We ran r2SCAN+rVV10 on zinc blende ZnO co-doped with 4.17% Na and 4.17% Ga on the cation sites (zero external stress, random alloy modelled by one Zn$_{44}$Na$_2$Ga$_2$O$_{48}$ SQS) and found that its average effective coordination number of O is 3.9 and its average first-shell bond length of O is 1.963 Å.

We ran r2SCAN+rVV10 on tetragonal (P42/nmc) HfO2 with Al on 9.38% of the cation sites and P on 9.38% of the cation sites (stress-free, one quasi-random Hf26Al3P3O64 cell) (remark: the tetragonal cell is distorted, and is tetragonal only on average) and found that its average effective coordination number of O is 2.7 and its average first-shell bond length of O is 1.977 Å.

We ran r2SCAN+rVV10 on rock-salt ZnO co-doped with 25 at.% Na and 25 at.% In (cation basis) (zero external stress, random alloy modelled by one Zn$_{24}$Na$_{12}$In$_{12}$O$_{48}$ SQS) and found that its average effective coordination number of O is 5.4 and its average first-shell bond length of O is 2.176 Å.

When antipolar orthorhombic Hf$_{0.5}$Zr$_{0.5}$O$_2$ (space group Pbca) in which gadolinium substitutes for 12.5% of the cations and fluorine for 6.25% of the anions (zero external stress, random alloy modelled by one Hf$_{14}$Zr$_{14}$Gd$_4$O$_{60}$F$_4$ SQS) is calculated with r2SCAN+rVV10, the average effective coordination number of O is 3.4, the average first-shell bond length of O is 2.149 Å, the average effective coordination number of F is 2.9 and the average first-shell bond length of F is 2.246 Å.

We ran r2SCAN+rVV10 on non-polar orthorhombic (Pbcn) HfO2 with Ca on 3.12% of the cation sites and W on 3.12% of the cation sites (stress-free, one quasi-random Hf30CaWO64 cell) and found that its average effective coordination number of O is 2.8 and its average first-shell bond length of O is 2.071 Å.

We ran r2SCAN+rVV10 on non-polar orthorhombic (Pbcn) Hf0.5Zr0.5O2 with Ti on 12.5% of the cation sites (clamped to the polar phase's (001) plane at -2% biaxial strain, in its own lowest orientation, one quasi-random Hf14Zr14Ti4O64 cell) and found that its average effective coordination number of O is 2.8 and its average first-shell bond length of O is 2.062 Å.

When sphalerite-structure Zn$_{0.67}$Mg$_{0.33}$O:Sr (16.7 at.% of cations) (zero external stress, random alloy modelled by one Zn$_{24}$Mg$_{16}$Sr$_8$O$_{48}$ SQS) is calculated with r2SCAN+rVV10, the average effective coordination number of O is 3.6 and the average first-shell bond length of O is 1.995 Å.

We ran r2SCAN+rVV10 on antipolar orthorhombic (Pbca) Hf0.5Zr0.5O2 with Sr on 3.12% of the cation sites and compensating vacancies on 1.56% of the O sites (clamped to the polar phase's (111) plane at -2% biaxial strain, in its own lowest orientation, one quasi-random Zr16Hf15SrO63 cell) and found that its average effective coordination number of O is 3.4 and its average first-shell bond length of O is 2.125 Å.

When HfO$_2$ in the tetragonal P42/nmc phase with 6.25% barium and 12.5% niobium substitution on the cation sublattice (zero external stress, random alloy modelled by one Hf$_{26}$Nb$_4$Ba$_2$O$_{64}$ SQS) is calculated with r2SCAN+rVV10 (remark: the tetragonal cell is distorted, and is tetragonal only on average), the average effective coordination number of O is 2.9 and the average first-shell bond length of O is 2.099 Å.

When antipolar orthorhombic (Pbca) HfO2 with Ba on 6.25% of the cation sites and Ta on 12.5% of the cation sites (stress-free, one quasi-random Hf26Ta4Ba2O64 cell) is calculated with r2SCAN+rVV10, the average effective coordination number of O is 3.2 and the average first-shell bond length of O is 2.122 Å.

When antipolar orthorhombic ZrO$_2$ (Pbca) with 3.12 cat.% Y, 3.12 cat.% Gd and charge-compensating oxygen vacancies (1.56% of O sites) (zero external stress, random alloy modelled by one Zr$_{30}$YGdO$_{63}$ SQS) is calculated with r2SCAN+rVV10, the average effective coordination number of O is 3.4 and the average first-shell bond length of O is 2.150 Å.

We ran r2SCAN+rVV10 on h-BN-like Zn$_{0.67}$Mg$_{0.33}$O with 16.7% Ca substitution on the cation sublattice, layers constrained to be planar (zero external stress, random alloy modelled by one Zn$_{24}$Mg$_{16}$Ca$_8$O$_{48}$ SQS) and found that its average effective coordination number of O is 4.6 and its average first-shell bond length of O is 2.069 Å.